First-principles data

LAK on r2SCAN geometries predicts that a Zn atom (bonded to 4 O at 1.94 to 2.05 Å) in low-density non-crystalline InGaZnO4 (mass density 5.24 g/cm³) (defect-free quenched configuration #1) (remark: such values missed their lab check; a learned potential made the glass) has a C_Q(⁶⁷Zn) of 20.9 MHz.